DFT results

When the dissociative attachment process e + InHBr → H + InBr⁻ in the gas phase is calculated with PBE0-D3(BJ)//ωB97X-D3(BJ) (remark: not checked against measurements), the thermochemical onset at 0 K is 0.21 eV. We ran r²SCAN on r²SCAN+rVV10 geometries on an O atom (bonded to Ru, and to Ga of the surface) of intact adsorbed RuO4 on bare a-InGaZnO4 (coverage = 0.86/nm2) (remark: one small patch, and a learned potential made the glass) and found that its Bader atomic charge q(O) in the electronic ground state is -0.67 e. We ran r²SCAN+rVV10 on the etch step (*Si)2(*SiH)SiF + HF(g) → (*Si)2SiF2 + *SiH2 (HF breaking the Si-Si dimer bond) on Si(100)-(2×1), with one H on each dimer atom (1.18 nm² cell) (remark: this method missed its lab check on barriers) and found that its barrier height measured from the adsorbed state is 1.46 eV, its transition-state energy relative to the separated reactants is 1.08 eV and its reverse reaction barrier is 2.67 eV. We ran r²SCAN ΔSCF on r²SCAN+rVV10 geometries on a C atom (in a molecule with no bond to the surface; bonded to O and 2 C; one of 2 alike) of intact adsorbed acetylacetone (enol) on α-Al2O3 (0001) (hydroxylated, bridging OH: 15.3 nm⁻²) (coverage = 0.73/nm2) (remark: not checked against measurements; less sure, as electrons probably drifted into a level that the hole pulls down) and found that its C 1s core-level binding energy shift ΔEB referenced to C bonded to O and 2 C in the free Hacac molecule (1.25, 1.43 and 1.50 Å from its heavy neighbors) is -0.91 eV and its final-state (screening) part of the C 1s shift (relative to C bonded to O and 2 C in gaseous Hacac, 1.25, 1.43 and 1.50 Å from its heavy neighbours) is -1.02 eV. When a free-standing (111) slab, 0.73 nm thick, of Mo (Im-3m) (8 layers of atoms, upper face decorated with ordered fluorine adatoms at an areal density of 5.8 nm⁻²) is calculated with RPBE on rescaled r²SCAN geometries (remark: not checked against measurements), the fluorine adsorption energy ΔE_ads per adatom (referenced to ½ F2, negative if favorable, without zero-point correction) is -4.04 eV. When gaseous AuF3⁺ (cation of: gold trifluoride) is calculated with ωB97M-V//ωB97X-D3(BJ), the spin degeneracy of the electronic ground state is 2. When hydrogen hopping between interstitial positions in TiAlN2 (I4_1/amd) (in the (001) plane, along the overall fastest direction, excluding tunneling, 1 bar H2 atmosphere, hypothetical dilute solution without compound formation) is calculated with r²SCAN+rVV10 + harmonic transition-state theory on rescaled r²SCAN geometries and vibrations (remark: not checked against measurements), the base-10 logarithm of the permeability in atoms per meter per second at 100 °C is -20.3, the base-10 logarithm of the permeability in atoms per meter per second at 400 °C is -2.8 and the base-10 logarithm of the permeability in atoms per meter per second at 800 °C is 5.3. When Sc-substituted polar orthorhombic HfO2 with Sc on 6.25% of cation sites and 1.56% of the O sites vacant to compensate it ((111)-oriented film at +1% biaxial strain, single Hf30Sc2O63 special quasirandom structure) is calculated with PBEsol (remark: not checked against measurements), the mean static dielectric constant at fixed strain is 23.3, the clamped out-of-plane dielectric constant of the film (static) is 22.2, the orientationally averaged ε∞ is 5.09, the static dielectric tensor component ε11 at fixed strain, with 1 along the long axis a is 20.5, the clamped static relative permittivity along b is 25.1 and the clamped static relative permittivity along the polar axis c is 24.3. We ran ωB97M(2)//PBE0-D3(BJ) on the gas-phase reaction Zr(OMe)3(OtBu) → Zr(OMe)2(OtBu) + OMe (remark: not checked against measurements) and found that its bond dissociation energy at 298 K (as an enthalpy) is 467.7 kJ mol⁻¹. We ran B2GP-PLYP-D3(BJ)//ωB97X-D3(BJ) on F⁺ fragment ion production via e⁻ + PdOF → PdO + F⁺ + 2e⁻ in the gas phase (remark: not checked against measurements) and found that its thermochemical onset at 0 K is 21.24 eV. We ran PBEsol on the coincidence interface of tetragonal MoSi2(110) with Ru(0001) (domain matching at 7:19 surface unit cells, 4.2° twist, Ru carrying strains of 1.6% and 1.3%) (remark: not checked against measurements; an idealized interface) and found that its cleavage work within the MoSi2 film or substrate, leaving its interfacial layer attached is 4.09 J/m2. When interstitial oxygen in amorphous indium gallium zinc oxide (In:Ga:Zn = 1:4:1) (at a site where it rests at charge 0 as a peroxide ion, with O bonded to Zn at 1.96 Å, Ga at 2.08 Å, and O bonded to Ga at 1.88 Å, Zn at 2.08 Å, Fermi level at the conduction band minimum, against ½O2) is calculated with HISS (remark: a learned potential made the glass; not checked against measurements, and a related check on crystals missed; a single hole may be bound too weakly; one site in one model), the defect formation energy E^f[X^q] for q = -1 is -0.19 eV. We ran a collision-limit estimate on PBE0-D3(BJ) on the gas-phase reaction RuCl → Ru + Cl (remark: not checked against measurements; spin-orbit coupling is treated only roughly) and found that its common logarithm of an upper bound on the high-pressure-limit rate constant in s⁻¹ at 200 °C is -23.1, its common logarithm of an upper bound on the high-pressure-limit rate constant in s⁻¹ at 300 °C is -16.4 and its common logarithm of an upper bound on the high-pressure-limit rate constant in s⁻¹ at 400 °C is -11.8. When the band of the symmetric Mo-O stretch of O bonded to Mo and Zn (mixed with the skeletal bend at Zn bonded to four O; one mode per cell) at the reacting site after the step O-H* + MoO2Cl2 → O-MoO2Cl* + HCl on hydroxylated wurtzite ZnO(0001), with 5.6 bridging OH per nm² (1.1 nm² cell) is calculated with r²SCAN+rVV10 (remark: not checked against measurements; the slab has an unscreened polarization field; the product may have lower forms), the IR band intensity per simulation cell (electric field along the surface normal) is 49 km/mol. We ran LAK + Boltzmann transport with a constant mean free path on BaPt4Ge12 (Im-3) (r2SCAN structure) (remark: the same calculation in r2SCAN missed its lab check) and found that its effective carrier density derived from the magnitude of the averaged Hall coefficient at 295 K is 1.21 ×10²² cm⁻³ and its Hall mobility per nm of mean free path at 295 K is 2.68 cm²/Vs. We ran ωB97M-V/C-PCM//B3LYP-D4 on the aqueous cleavage of the Si-O bond of Si(OPO(OH)2)(OSiH3)2-OSiH3 (a cluster model of SiO2) by HF with H3O⁺ (3 further explicit waters, etchant at 1 mol/L, its parts already together, associative path) (remark: this method missed its lab check; the change with temperature is unreliable) and found that its log10 of the Eyring rate constant per bond (s⁻¹) at 80 °C and 1 M preassociated etchant is 3.4. When Gd-substituted polar orthorhombic ZrO2 with Gd on 6.25% of cation sites and 1.56% of the O sites vacant to compensate it ((111)-oriented film at -2% biaxial strain, single Zr30Gd2O63 special quasirandom structure) is calculated with r²SCAN+rVV10 (remark: not checked against measurements; the polar phase is strongly distorted), the lattice constant a is 5.192 Å, the lattice parameter b is 5.086 Å and the unit-cell dimension along the c axis is 5.133 Å. We ran LAK ΔSCF on r²SCAN geometries on the mean line of the regular Ti atoms inside the electrode in a stack of TiN(111)/m-HfO2(001)/TiN(111) stack (remark: one small model of the interface) and found that its Ti 2p3/2 CEBE (zero at EF, scale calibrated to one measured line) is 455.08 eV. We ran PBE0-D3(BJ)//ωB97X-D3(BJ) on the gas-phase ion-pair formation e⁻ + HCl → Cl⁻ + H⁺ + e⁻ (remark: not checked against measurements) and found that its thermochemical onset at 0 K is 14.42 eV. We ran r²SCAN+rVV10//rev-vdW-DF2 on the elementary step CFO* + * → CF* + O* on Rh(211) (remark: the same calculation in rev-vdW-DF2 missed its lab check; the slab's lower magnetic state isn't used) and found that its transition-state energy relative to the adsorbed reactant is 1.17 eV. When one W atom on a substrate-free 1H-WS2 single layer with an isolated S vacancy in the upper atomic plane of S is calculated with RPBE on r²SCAN+rVV10 geometries (remark: the same calculation in r2SCAN+rVV10 missed its lab check), the Eb at the lowest-energy site, relative to the free atom (positive = bound) is 3.73 eV, the penetration transition-state energy vs. free atom is 0.60 eV, the energy change from an adatom on the pristine sheet to the most stable site is -2.92 eV and the energy at the top of the pass-through path measured from the adatom state on the pristine monolayer is 1.41 eV. When a free-standing (100) slab, 1.26 nm thick, of NiSi2 (Fm-3m) (thickness 9 atomic layers, two Si-terminated surfaces, T = 300 K, I ∥ [011]) is calculated with RPBE on rescaled r²SCAN geometries (remark: not checked against measurements), the ballistic conductance divided by width (Gb/W) is 12.7 G₀/nm, the G_ballistic/A is 0.769 ×10¹⁵ S/m², the bulk-normalized ballistic conductance per area is 1.29 and the electrical conductivity normalized to the bulk value for the same constant relaxation time is 1.33. We ran r²SCAN+rVV10 on rescaled r²SCAN geometries on Cl at a vacancy trap on the Si sublattice of NiSi (Pnma) (Cl coordination: 6 Ni, incl. E_f(V_Si) vs. elemental Si, Cl source: Cl2 gas) (remark: not checked against measurements) and found that its energy of solution ΔE_sol (ZPE not included) is 2.32 eV and its ZPE-corrected solution energy (ZPE from r2SCAN) is 2.34 eV. When the gas-phase ion-pair formation e⁻ + GaH(OiPr) → Ga(OiPr)⁺ + H⁻ + e⁻ is calculated with r²SCAN-D4//ωB97X-D3(BJ) (remark: not checked against measurements), the thermochemical onset at 0 K is 9.14 eV. When the vacancy-boron pair (VC–BSi) in 4H-SiC (4H polytype, charge -1, C1 symmetry, local vibrational mode: the highest of 2, mostly of atoms other than the defect's B, in a phonon gap) is calculated with r2SCAN (remark: its lab check passed, but had no case like this), the harmonic wavenumber ν̃ is 707 cm⁻¹, the harmonic wavenumber ν̃ after ¹¹B → ¹⁰B isotope substitution of the defect boron atom is 708 cm⁻¹ and the ω_harm (one ¹²C → ¹³C, 1.63 Å from defect B) is 698 cm⁻¹. When TiO2:Sc (rutile, 2 Sc_Ti + 1 V_O in 8 f.u.) (lowest arrangement found, (110) film clamped to the lattice of IrO2, space group Imm2) is calculated with PBEsol (remark: not checked against measurements; for one orientation of the dopants), the strain energy E_strain relative to the zero-stress cell is 64.7 meV per formula unit, the mean biaxial stress (negative if compressive) is -2.2 GPa, the in-plane epitaxial strain applied through basal lattice constant a (positive for tension) is -3.75 % and the in-plane misfit strain from the c lattice constant (tensile positive) is 3.66 %. We ran r²SCAN ΔSCF on r²SCAN+rVV10 geometries on a surface Hf atom (bonded to 5 O, and to 2 F of the adsorbate; 1.3 Å below the adsorbate-free surface's top heavy atom) beside reacted ClF3 (split into ClF (on O) and 2 × F (on Hf)) on clean m-HfO2(-111) (coverage = 0.76/nm2) (remark: its lab check passed, but had no case like this; other products may be lower; less sure for a transition metal in a compound) and found that its Hf 4f7/2 chemical shift referenced to the substrate's own Hf 4f7/2 line is 0.28 eV, its Hf 4f7/2 BE shift from the substrate line (initial-state part only) is 0.04 eV and its final-state relaxation term in BE(Hf 4f7/2) − BE(substrate Hf 4f7/2) is 0.24 eV. We ran CCSD(T)//ωB97X-D3(BJ) on the gas-phase ion-pair formation e⁻ + AlMe2(tBu) → AlMe(tBu)⁺ + CH3⁻ + e⁻ (remark: not checked against measurements) and found that its thermochemical onset at 0 K is 9.49 eV. When the oxygen-nitrogen pair (OP–NP) in ZB InP (charge 0, Cs symmetry, local vibrational mode: the 3rd highest of 6, mainly a stretch of In-N) is calculated with HSE06 at r²SCAN's lattice, the harmonic mode frequency ω (64-site supercell, Brillouin zone sampled at one point) is 413 cm⁻¹. When the gas-phase dissociative electron attachment e⁻ + ZnEt(tBu) → Zn(tBu)⁻ + C2H5 is calculated with PBE0-D3(BJ)//ωB97X-D3(BJ) (remark: not checked against measurements), the thermochemical onset at 0 K is 1.72 eV. We ran r²SCAN+rVV10 on the antipolar Pbca phase of ZrO2 with 6.25% of the cations replaced by La, another 6.25% by Ga and 3.12% of the O atoms removed for charge compensation (no applied stress, one SQS realization with cell contents Zr28La2Ga2O62) and found that its crystal volume per cation-sublattice site is 34.08 Å3. When Cu impurity in NbC (Fm-3m) (Δμi ≤ 0 and vacancy E_f ≥ 0 as the only bounds on the rich limits, no limits from other compounds) is calculated with optB86b-vdW on r²SCAN geometries (remark: the same calculation in r2SCAN missed its lab check; this route is in doubt), the activation energy for Nb-vacancy-mediated diffusion at equilibrium under Nb-rich conditions, referenced to the most stable site is 8.46 eV, the equilibrium activation energy Q for diffusion via C vacancies in the Nb-rich limit, measured from its lowest-energy site is 2.74 eV, the equilibrium activation energy Q for diffusion via Nb vacancies in the C-rich limit, measured from its lowest-energy site is 8.08 eV and the activation energy for C-vacancy-mediated diffusion at equilibrium under C-rich conditions, referenced to the most stable site is 2.87 eV.